Pt2Ni3Al5 (P4/mmm) by PBEsol → average DOS within approximately ±0.4 eV of the Fermi level 0.403 states/eV per atom
Magnéli phase Ti6O11 by AM05 → average DOS within approximately ±0.4 eV of the Fermi level 0.524 states/eV per atom, spin polarization near the Fermi level 19.91 %, max. atomic spin moment ms 0.419 μB
SnSi5C2Ge4 (P1, No. 1), V_C^× (next to 3 Si and 1 Sn), 24-atom host supercell by PBEsol (remark: doubtful: it relaxed to a cell whose proportions differ from the given one's by over 8%) → average DOS within approximately ±0.4 eV of the Fermi level 0.286 states/eV per atom
T′-La2CuO4 (I4/mmm, No. 139), Cd_La, substituted fraction x = 1/10 by HSE06 → average DOS within approximately ±0.4 eV of the Fermi level 0.168 states/eV per atom
Ca2Au3Bi (P6/mmm), Sr substituting for Ca (next to 12 Au and 2 Ca), 1 in 12 by r2SCAN (remark: doubtful) → average DOS within approximately ±0.4 eV of the Fermi level 0.334 states/eV per atom
Hf4Co7Ge6 (Im-3m), Nb substituting for Co (6-fold site), 1 in 14 by HSEsol → average DOS within approximately ±0.4 eV of the Fermi level 0.290 states/eV per atom
GdAg2 (I4/mmm, No. 139), Y_Gd, substituted fraction x = 1/9 by r2SCAN → average DOS within approximately ±0.4 eV of the Fermi level 0.424 states/eV per atom, spin polarization near the Fermi level 3.74 %, M_tot per cell 58.6 μB, max. atomic spin moment ms 7.172 μB
MgPt5P (P4/mmm), Ag substituting for Mg, 1 in 4 by PBEsol → average DOS within approximately ±0.4 eV of the Fermi level 0.514 states/eV per atom
Fe2Co3Pd (P3m1, No. 156) by PBEsol → average DOS within approximately ±0.4 eV of the Fermi level 1.243 states/eV per atom, spin polarization near the Fermi level -43.22 %, max. atomic spin moment ms 2.607 μB
Ta3TiV6Cu2 (R3m, No. 160) by r2SCAN → average DOS within approximately ±0.4 eV of the Fermi level 1.102 states/eV per atom, mixing enthalpy with respect to R-3m Ti2V3Cu and R-3m Ta2V3Cu 2.563 meV per atom
V13W3 (Amm2, No. 38) by HSE06 → average DOS within approximately ±0.4 eV of the Fermi level 1.131 states/eV per atom
Y2ZnGa3 (P3m1, No. 156), V_Ga^× (site 1 of 3), 24-atom host supercell by r2SCAN → average DOS within approximately ±0.4 eV of the Fermi level 0.454 states/eV per atom
LaZnC (C2/m, No. 12), Ni_Zn, substituted fraction x = 1/8 by PBEsol → average DOS within approximately ±0.4 eV of the Fermi level 0.692 states/eV per atom
Nb4Cu3 (Cmmm, No. 65), Hf_Nb (15-fold site), substituted fraction x = 1/16 by PBEsol → average DOS within approximately ±0.4 eV of the Fermi level 0.882 states/eV per atom
B7N5P2 (R3m, No. 160), Te_P (site 1 of 2), 25% Te substitution by r2SCAN → average DOS within approximately ±0.4 eV of the Fermi level 0.074 states/eV per atom
Pd4Zn2GaSn (P4/mmm, No. 123), Pd_Zn^× (14-fold site), 32-atom host supercell by r2SCAN (remark: doubtful: the average over energy may be far from the value at the Fermi level itself, and can even change the other way) → average DOS within approximately ±0.4 eV of the Fermi level 0.344 states/eV per atom
Ba2Rh (P-3m1, No. 164), H_i^×, 36-atom host supercell by PBEsol → average DOS within approximately ±0.4 eV of the Fermi level 0.619 states/eV per atom
SnSbAs2 (R3m), Pb substituting for Sn, 1 in 7 by HSE06 → average DOS within approximately ±0.4 eV of the Fermi level 0.363 states/eV per atom
PtCuZn3Sn2 (P63/mmc), Bi substituting for Sn, 1 in 12 by LDA → average DOS within approximately ±0.4 eV of the Fermi level 0.275 states/eV per atom
WAl12 (Im-3, No. 204), Ti_W, substituted fraction x = 1/4 by r2SCAN → average DOS within approximately ±0.4 eV of the Fermi level 0.389 states/eV per atom
LaSc3Al8 (P3m1, No. 156), Hf_Sc (next to 12 Al, 1 La and 3 Sc), substituted fraction x = 1/9 by r2SCAN+SOC → average DOS within approximately ±0.4 eV of the Fermi level 0.520 states/eV per atom
Ge8Si5C3 (Cm, No. 8), P_Si (site 1 of 5), substituted fraction x = 1/15 by r2SCAN → average DOS within approximately ±0.4 eV of the Fermi level 0.145 states/eV per atom
1T-TaS2, Pb_Ta, 25% Pb substitution by r2SCAN+D3(BJ) → average DOS within approximately ±0.4 eV of the Fermi level 0.288 states/eV per atom
Mg3RuPd2In2Ge (Amm2, No. 38) by r2SCAN → average DOS within approximately ±0.4 eV of the Fermi level 0.361 states/eV per atom, modulus of rigidity (Hill average) 38.79 GPa, modulus of elasticity (Hill average) 102.9 GPa, mixing enthalpy with respect to P-62m Mg3RuPd2Ge3 and P-62m Mg3RuPd2In3 -12.82 meV per atom, Voigt-Reuss-Hill Poisson ratio ν_VRH 0.326, longitudinal sound velocity vl (polycrystalline) 4.570 km s⁻¹